DFT results

formula & space group & system & functional & result \\
\hline
trigonal PbSi$_{2}$C$_{2}$Sn & P3m1 & +1.5% biaxial strain in the (0001) plane, other dimensions held & rev-vdW-DF2 & mean distance to the nearest neighbour 2.135 Å; shortest distance from Pb to its first shell of neighbours 2.812 Å; longest distance from Pb to its first shell of neighbours 3.202 Å \\
FeB2 & Pnma & +2% biaxial strain in the (010) plane, other dimensions held & r2SCAN & mean distance to the nearest neighbour 1.836 Å; shortest distance from B to its first shell of neighbours 1.738 Å; longest distance from B to its first shell of neighbours 2.264 Å \\
trigonal ordered MoSSe$_{0.5}$Te$_{0.5}$ & P3m1 & +2.4% biaxial strain in the (0001) plane, other dimensions held & PBE+D3(BJ) & mean distance to the nearest neighbour 2.516 Å; shortest distance from Te to its first shell of neighbours 2.701 Å; longest distance from Te to its first shell of neighbours 2.701 Å \\
MoFeIn & I4mm & on the lattice of MoFeAl & PBEsol & mean distance to the nearest neighbour 2.464 Å; mean distance from the In site to its 13 nearest neighbours 2.732 Å \\
orthorhombic magnesium silicon nitride & - & +1.2% shear strain between [001] and [010] & PBEsol & mean distance to the nearest neighbour 1.827 Å; shortest distance from Mg to its first shell of neighbours 2.069 Å; longest distance from Mg to its first shell of neighbours 2.125 Å \\
ZnSnBr$_{6}$ & - & freestanding sheet, +2% biaxial strain in its plane & PBEsol & mean distance to the nearest neighbour 2.617 Å; height between the outermost atoms 3.001 Å; shortest distance from Sn to its first shell of neighbours 2.633 Å; longest distance from Sn to its first shell of neighbours 2.633 Å \\
trigonal ordered Cd$_{0.5}$Zn$_{0.5}$O & P3m1 & -2.25% biaxial strain in the (0001) plane, other dimensions held & PBEsol & mean distance to the nearest neighbour 1.991 Å; shortest distance from O to its first shell of neighbours 1.913 Å; longest distance from O to its first shell of neighbours 2.161 Å \\
Si4GeC3 & P-43m & +2% uniaxial strain along [111], other dimensions held & PBE & mean distance to the nearest neighbour 2.011 Å; shortest distance from Ge to its first shell of neighbours 2.225 Å; longest distance from Ge to its first shell of neighbours 2.237 Å \\
orthorhombic MnS$_{2}$ (manganese disulfide) & Pnma & +1.6% biaxial strain in the (001) plane, other dimensions held & PBEsol & mean distance to the nearest neighbour 2.268 Å; shortest distance from S to its first shell of neighbours 2.246 Å; longest distance from S to its first shell of neighbours 2.325 Å \\
C54 titanium disilicide & - & +3% biaxial strain in the (010) plane, other dimensions held & PBE & mean distance to the nearest neighbour 2.612 Å; shortest distance from Ti to its first shell of neighbours 2.629 Å; longest distance from Ti to its first shell of neighbours 2.818 Å \\
BiVBr$_{6}$ & - & freestanding sheet, +1% uniaxial strain along a shortest lattice vector & PBE & mean distance to the nearest neighbour 2.602 Å; height between the outermost atoms 3.031 Å; shortest distance from Bi to its first shell of neighbours 2.880 Å; longest distance from Bi to its first shell of neighbours 2.890 Å; transverse strain in the plane -0.488 % \\
triclinic ordered Al$_{1.5}$Ga$_{0.5}$BN$_{3}$ & P1 & on the lattice of Al3InB2N6 & PBEsol & mean distance to the nearest neighbour 1.725 Å; mean distance from the Ga site to its 4 nearest neighbours 1.978 Å \\
orthorhombic Co$_{2}$P (dicobalt phosphide) & Pnma & +2.4% biaxial strain in the (100) plane, other dimensions held & PBEsol & mean distance to the nearest neighbour 2.201 Å; shortest distance from Co to its first shell of neighbours 2.172 Å; longest distance from Co to its first shell of neighbours 2.908 Å \\
monoclinic Hg$_{2}$SO$_{4}$ (mercurous sulfate) & P2/c & -3% biaxial strain in the (001) plane, other dimensions held & r2SCAN+D3(BJ) & mean distance to the nearest neighbour 1.675 Å; shortest distance from O to its first shell of neighbours 1.455 Å; longest distance from O to its first shell of neighbours 1.502 Å \\
orthorhombic ZnTe$_{5}$ & Pmna & on the lattice of CdTe5 & PBEsol & mean distance to the nearest neighbour 2.998 Å; mean distance from the Zn site to its 6 nearest neighbours 3.035 Å \\
GaTe (gallium telluride) & - & freestanding sheet, on the lattice of GaSe & PBE & mean distance to the nearest neighbour 2.534 Å; height between the outermost atoms 5.286 Å; mean distance from the Te site to its 3 nearest neighbours 2.620 Å \\
Ta2NbC3 & C2/m & +2.4% uniaxial strain along [001], other dimensions held & PBE & mean distance to the nearest neighbour 2.243 Å; shortest distance from Ta to its first shell of neighbours 2.236 Å; longest distance from Ta to its first shell of neighbours 2.276 Å \\
gamma-GeTe & Pnma & +2% biaxial strain in the (001) plane, other dimensions held & r2SCAN+rVV10 & mean distance to the nearest neighbour 2.813 Å; shortest distance from Te to its first shell of neighbours 2.813 Å; longest distance from Te to its first shell of neighbours 3.330 Å \\
orthorhombic Mo$_{2}$Fe & Fmmm & +3% uniaxial strain along [001], other dimensions held & PBE & mean distance to the nearest neighbour 2.654 Å; shortest distance from Fe to its first shell of neighbours 2.654 Å; longest distance from Fe to its first shell of neighbours 3.147 Å \\
Ni2AgIn & P-6m2 & +3% biaxial strain in the (0001) plane, other dimensions held & PBEsol & mean distance to the nearest neighbour 2.607 Å; shortest distance from In to its first shell of neighbours 2.629 Å; longest distance from In to its first shell of neighbours 3.355 Å \\
monoclinic LiO$_{8}$ & C2/m & +2% biaxial strain in the (001) plane, other dimensions held & PBE+D3(BJ) & mean distance to the nearest neighbour 1.349 Å; shortest distance from O to its first shell of neighbours 1.245 Å; longest distance from O to its first shell of neighbours 1.260 Å \\
monoclinic ordered In$_{0.5}$Ga$_{0.5}$Se$_{0.5}$Te$_{0.5}$ & Cm & +1.5% biaxial strain in the (100) plane, other dimensions held & PBE+D3(BJ) & mean distance to the nearest neighbour 2.633 Å; shortest distance from Se to its first shell of neighbours 2.534 Å; longest distance from Se to its first shell of neighbours 2.669 Å \\
trigonal La$_{3}$FeAl$_{2}$O$_{9}$ & P-3m1 & +5.4% shear strain between [1-100] and [11-20] & PBE & mean distance to the nearest neighbour 2.044 Å; shortest distance from Fe to its first shell of neighbours 1.973 Å; longest distance from Fe to its first shell of neighbours 2.020 Å \\
wurtzite AlAs & P63mc & on the lattice of GaAs & PBEsol & mean distance to the nearest neighbour 2.460 Å; mean distance from the Al site to its 4 nearest neighbours 2.464 Å \\
MoS2 & - & sheet, +1% uniaxial strain along a shortest lattice vector & PBE & mean distance to the nearest neighbour 2.410 Å; height between the outermost atoms 3.118 Å; shortest distance from S to its first shell of neighbours 2.410 Å; longest distance from S to its first shell of neighbours 2.419 Å; transverse strain in the plane -0.248 % \\
trigonal SnSeTe & P-3m1 & on the lattice of WSeTe & r2SCAN+D3(BJ) & mean distance to the nearest neighbour 2.794 Å; mean distance from the Sn site to its 6 nearest neighbours 2.876 Å \\
trigonal ordered Sn$_{0.25}$Si$_{1.25}$Ge$_{0.5}$C & P3m1 & +2.4% uniaxial strain along [1-100], other dimensions held & PBE & mean distance to the nearest neighbour 1.998 Å; shortest distance from Sn to its first shell of neighbours 2.150 Å; longest distance from Sn to its first shell of neighbours 2.156 Å \\
RuRhAl & I4mm & on the lattice of RuCuAl & PBE & mean distance to the nearest neighbour 2.533 Å; mean distance from the Rh site to its 14 nearest neighbours 2.768 Å \\
trigonal NbMoN$_{2}$ & P-3m1 & +1.5% shear strain between [1-100] and [0001] & PBEsol & mean distance to the nearest neighbour 2.168 Å; shortest distance from Nb to its first shell of neighbours 2.190 Å; longest distance from Nb to its first shell of neighbours 2.215 Å \\
lanarkite (Pb$_{2}$SO$_{5}$) & - & -3% uniaxial strain along [010], other dimensions held & PBE & mean distance to the nearest neighbour 1.806 Å; shortest distance from Pb to its first shell of neighbours 2.305 Å; longest distance from Pb to its first shell of neighbours 2.798 Å \\
α-boron & - & +3% uniaxial strain along [1-100], other dimensions held & PBEsol & mean distance to the nearest neighbour 1.728 Å; shortest distance from B to its first shell of neighbours 1.673 Å; longest distance from B to its first shell of neighbours 2.071 Å \\
B1 lithium bromide & - & +5.4% shear strain between [001] and [110] & PBE & mean distance to the nearest neighbour 2.756 Å; shortest distance from Br to its first shell of neighbours 2.756 Å; longest distance from Br to its first shell of neighbours 2.756 Å \\